Computed values

crystal	symmetry	system	theory	remark	result
TaCl₅ on Ge(100)-(2×1) with each dimer atom capped by a single Cl	-	adsorbed as the whole molecule, 0.78 per square nanometre	HSE06-D3//r2SCAN+rVV10	not checked against measurements	ΔE_ads (negative means binding) -0.52 eV
wurtzite zinc oxide	-	substitutional As impurity at the Zn site, charge +2, spin 1/2, about C3v symmetry, nucleus: Zn with 4 O at 1.96 to 1.99 Å, 5.63 Å from the atom with the most spin, mean of 3 alike	PBEsol on HSE06 geometries	this charge is never the stable one; the sign means little, as η is near 1	⁶⁷Zn electric quadrupole coupling e²qQ/h -4.08 MHz
amorphous SiO₂ with 4.1 OH/nm²	-	ZrCl4 adsorbed, lateral cell area: 1.45 nm²	r2SCAN+rVV10	one patch of a glass that a learned potential made; the slab has a lower form	Δμz of the cell on adsorption, with z along the outward normal and positive meaning positive end outward -0.62 e Å; adsorption-energy ZPE correction 0.04 eV; molar entropy of adsorption (harmonic) at 250 °C and 1 bar -181 J/(mol K)
gas-phase dissociative ionization e⁻ + AlHEt → AlH + C2H5⁺ + 2 e⁻	-	-	B2GP-PLYP-D3(BJ)//ωB97X-D3(BJ)	not checked against measurements	thermodynamic energy threshold E_thr at 0 K 9.81 eV
boron carbide (B₄C)	Cm	Co in an interstitial position	r2SCAN with HSE06 band edges	a lower state may be missing	most positive thermodynamically stable charge state 2 e; lower limit of the stable charge states -1 e
gallium arsenide (GaAs)	F4̄3m	substitutional O on the As site at the As-core 90° Shockley partial, Burgers vector 1/6⟨112⟩, line along ⟨110⟩, glide plane (111), core structure: glide set, with the double-period reconstruction, one defect per 16.0 Å of line	r2SCAN meta-GGA	this method missed its lab check in Si; includes the potential of a charged line, which depends on the cell	binding energy to the dislocation (positive = attractive) at a Fermi level 0.2 eV above the VBM 1.54 eV; binding energy to the dislocation (positive = attractive) at a Fermi level 0.82 eV above the VBM 2.84 eV
amorphous Y2Si2O7	-	reaction Y-O + H2O → Y-OH + H-O of one molecule with one Y-O bond, at one 2.26 Å bond picked for a low product, with the attacked Y bonded to 8 O, and the leaving O to 1 Si and 2 Y at angles of 98° and 141° to the bond	r2SCAN+rVV10	a learned potential made the glass; other bonds change too; the attacked bond doesn't fully break	ZPE(products) − ZPE(free reactant molecule) − ZPE(empty glass) 0.10 eV
4H-SiC	P63mc	As on Si's site next to a vacancy of C, 4H polytype, charge +2, spin 1/2, on the hexagonal site of C and the hexagonal site of Si, about C3v symmetry, nucleus: Si with 3 C at 1.84 to 1.85 Å, 3.18 Å from the atom with the most spin, mean of 3 alike	PBEsol on HSE06 geometries	the isotropic part lacks core polarization	²⁹Si isotropic hyperfine coupling constant -43.3 MHz; silicon-29 dipolar hyperfine coupling constant (A∥ − A_iso)/2 -10.9 MHz
an isolated pair of neutral K and Fe atoms	-	lowest electronic state found, classical scattering by the repulsive part of the potential, by centre-of-mass energy	scalar-relativistic r2SCAN	not checked against measurements	transport cross section at 100 eV 3.06 Å²; transport cross section at 300 eV 1.81 Å²; transport cross section at 1000 eV 0.965 Å²; transport cross section at 3000 eV 0.461 Å²
InAs	F-43m	P on As's site at the antiphase boundary on (110), after sliding sideways from the ideal structure, charge 0	r2SCAN meta-GGA	-	phosphorus Bader net charge at the nearest site to the fault plane -0.71 e; nearest-neighbour distance of P at the site closest to the fault plane 2.351 angstrom; phosphorus Bader net charge away from the fault (bulk-like site) -0.96 e; dNN(P) far from the fault 2.573 angstrom; relaxation volume far from the fault -6.1 Å3
surface reaction H₂O_ads → OH_ads + H_ads on Mo(110) with 10.7 × 10¹⁴ cm⁻² of preadsorbed O	-	simulation cell of 1.12 nm² in the surface plane	harmonic transition-state theory on optB88-vdW//rev-vdW-DF2	the same calculation in rev-vdW-DF2 missed its lab check on clean surfaces' barriers; the layer has a lower arrangement that the search missed; counts from the reactant's rearranged layer; any barrier to entering the layer is left out	log10 γ (reaction probability per gas-phase collision with the surface, no blocking by the layer, 300 °C) -2.7
wet-etch step in which aqueous H₃O⁺ hydrolyzes the Si-C bond of a Si(CH₂SiH₃)(OH)₂-CH₂SiH₃ cluster representing SiC or SiCO	-	with 3 extra water molecules treated explicitly, 1 mol L⁻¹ etchant, direct pathway involving no adduct	LC-ωPBE-D3(BJ)/SMD//B3LYP-D4	this method missed its lab check; the change with temperature is unreliable; a lower path may exist; probably too high, as the hydronium must stay beside the bond	log10(k_Eyring/s⁻¹) per bond at 80 °C with 1 mol/L etchant -12.6; log10(k_Eyring/s⁻¹) per bond at 160 °C with 1 mol/L etchant -9.8
cubic BAs	F-43m	S on As's site, charge +1, no free-carrier scattering, 1e20 defects/cm³	PBEsol (partly with r2SCAN force constants) + T-matrix and Boltzmann transport	the same calculation in r2SCAN missed its lab check on dopants that give free carriers	κL (300 K, boundary MFP 20 nm) 20.0 W m⁻¹ K⁻¹; κL (300 K, boundary MFP 100 nm) 61.1 W m⁻¹ K⁻¹; κL (300 K, boundary MFP 1000 nm) 150 W m⁻¹ K⁻¹
the gas-phase reaction MoF5(NEt2) → MoF5 + NEt2	-	-	a collision-limit estimate on PBE0-D3(BJ)	not checked against measurements	log10 of an upper bound on the high-pressure rate constant in s⁻¹ at 200 °C -0.7; log10 of an upper bound on the high-pressure rate constant in s⁻¹ at 300 °C 3.0; log10 of an upper bound on the high-pressure rate constant in s⁻¹ at 400 °C 5.5
MeOH adsorbed on bare TiN(111), ending in Ti	-	adsorbed as the whole molecule, 1.08 per square nanometre	rev-vdW-DF2	at best metastable, as a reacted form is lower in r2SCAN+rVV10	shortest bond from adsorbate O to surface Ti 2.30 angstrom
reaction Ru(EtCp)2* → Ru(cyclo[C(CHCH3)CHCHCHCH])(EtCp)* + H* on Ru(0001) precovered with 7.5 NH per nm²	-	simulation cell of 1.59 nm² in the surface plane	r2SCAN+rVV10//rev-vdW-DF2	the same calculation in rev-vdW-DF2 missed its lab check on clean surfaces' barriers; any barrier to entering the layer is left out	energy of the activated complex relative to the reactant in the gas phase -0.35 eV
initially bare CoSi2(111), ending in a Si-Co-Si trilayer, after adsorbing 16.4 F per nm²	-	reaction HF(g) → F(surface) + 1/2 H2(g), lateral cell area of 1.10 nm²	rev-vdW-DF2//r2SCAN+rVV10	not checked against measurements; a rebuilt layer, which a real surface needn't reach; r2SCAN+rVV10's magnetism here may be an artefact	average ΔE of reaction over the coverage range from zero to the present coverage -1.21 eV
amorphous ternary oxide containing indium and zinc in a mole ratio of 1 to 3	-	O atom (bonded to 1 In and 3 Zn; to 1 In and 4 Zn without the defect; 3.10 Å from the defect) at an O vacancy (charge +2; the missing O was bonded to 3 In and 1 Zn; nearest metals Zn at 1.7 Å, In at 2.6 Å, In at 2.7 Å, In at 2.8 Å and Zn at 3.2 Å)	HSE06 on r2SCAN geometries	such values missed their lab check; a learned potential made the glass; includes a lasting rearrangement of the glass	¹⁷O C_Q 1.26 MHz
bimolecular gas-phase abstraction step H + VCl₄ → VCl₃ + HCl	-	-	transition-state theory with Eckart tunneling on CCSD(T)//ωB97X-D3(BJ)	not checked against measurements; its basis overbinds saddles with such heavy atoms, so the barrier is probably too low	log₁₀ of the second-order rate constant (cm³ molecule⁻¹ s⁻¹) in the infinite-pressure limit at 100 °C -12.3; log₁₀ of the second-order rate constant (cm³ molecule⁻¹ s⁻¹) in the infinite-pressure limit at 200 °C -11.8; log₁₀ of the second-order rate constant (cm³ molecule⁻¹ s⁻¹) in the infinite-pressure limit at 300 °C -11.5; log₁₀ of the second-order rate constant (cm³ molecule⁻¹ s⁻¹) in the infinite-pressure limit at 400 °C -11.2
intermediate of the gas-phase ligand exchange RhCp(CO)2 + AlH3 → RhH(CO)2 + AlH2Cp	-	2S+1 = 1, bonds present: old and new, off-path structure	ωB97M-V//ωB97X-D3(BJ)	not checked against measurements	relative enthalpy ΔH at 298 K (isolated reactants taken as zero) -53.1 kJ mol⁻¹
a Si vacancy near the interface of SiO2 on Si(001) (model 3)	-	2.0 Å into the Si from interface 2, at a site bonded to 4 Si	HSE06 hybrid DFT	one site in one model; one charge is only metastable; the defect moves or rebonds away from this site; includes a wider rearrangement of the stack; not converged with the cell's size; this method missed its lab check; includes rebonding	ΔQ between the relaxed geometries of charge states 0 and -2 7.7 amu^½ Å
ferroelectric lithium niobate	R3c	substitutional Si impurity at the Li site	r2SCAN with HSE06 band edges + a polaron self-interaction correction	-	E_ZPL (hole capture, initial charge +2) 4.32 eV; relaxation energy E_rel (hole capture, initial charge +2) 0.66 eV; average phonon energy for hole capture in charge state +2 87 meV; lower limit of the Huang-Rhys parameter for hole capture at q = +2 7.6; classical energy barrier for hole capture by multiphonon emission at charge +2 5.06 eV; 300 K emission peak width (FWHM) for capture of a VBM hole by the +2 charge state 0.58 eV
hydroxylated m-HfO₂(1̄11) with 2.3 terminal and 2.3 bridging OH groups per nm²	-	band of the Si-O stretch of O bonded to two Hf and Si (mixed with the skeletal bend at Si bonded to three C and O; one mode per cell) at the reacting site after the step O-H* + SiMe3(NMe2) → O-SiMe3* + HNMe2, lateral cell size 1.3 nm²	r2SCAN+rVV10	such values missed their lab check in r2SCAN+rVV10; the product may have lower forms	wave number (harmonic) 906 cm⁻¹; vibrational wavenumber in the harmonic approximation with hydrogen exchanged for deuterium 895 cm⁻¹
InFBr⁻ formation by electron attachment to gas-phase InF₂Br with loss of a neutral fluorine atom	-	-	B2GP-PLYP-D3(BJ)//ωB97X-D3(BJ)	not checked against measurements	thermodynamic energy threshold E_thr at 0 K 1.07 eV